Calculated properties

Formula, Space group, Case, Theory, Remark, Mean electron effective mass [m_e]
Ag3 Fr4 Na1 S4, No. 12, at 4 GPa, DFT (PBEsol), -, 0.33
InAl4P4Sb, R3m, +1% biaxial strain in the (0001) plane, DFT (r2SCAN), -, 0.36
ZrPt2Se5Te, Cm, -, rev-vdW-DF2, doubtful: the gap is so narrow that the bands may be inverted, 0.51
Hf3ZrS7Se, P3m1, -, rev-vdW-DF2, -, 0.67
Ga3AlBP5, R3m, -, hybrid DFT (HSE06), -, 0.23
zinc metagermanate ilmenite, -, -, hybrid DFT (HSE06), -, 0.27
HfS3 (hafnium trisulfide), No. 11, -1.5% uniaxial strain along [100], HSE06+D3, -, 0.59
ZrSn2Se6, P-3m1, -, DFT (LDA), -, 0.42
double perovskite strontium yttrium tantalate, -, at 8 GPa, DFT (PBEsol), -, 0.74
Hg2 Mg4 S2 Se1 Te3, No. 8, -, DFT (r2SCAN), -, 0.11
As1 H1 Sr1, No. 160, -0.75% biaxial strain in the (0001) plane, r²SCAN+rVV10, -, 0.36
Ga2S3 (gallium(III) sulfide), No. 8, -0.8% uniaxial strain along [001], DFT (r2SCAN), -, 0.35
Bi4 Br2 Ru1, No. 87, +2% biaxial strain in the (110) plane, rev-vdW-DF2, "doubtful: the cells may differ in a second way, such as a distortion that only some of them made, so their differences needn't come from the stated change", 0.49
Ag3 P1 Se4, No. 31, +1.6% biaxial strain in the (100) plane, DFT (r2SCAN), -, 0.18
C5H5Cl3Ti, No. 11, -, DFT (r2SCAN), doubtful, 4.32
C22H18N4O6S2, P21/c, "+1.5% uniaxial strain along [100], other dimensions held", DFT (LDA), doubtful, 5.28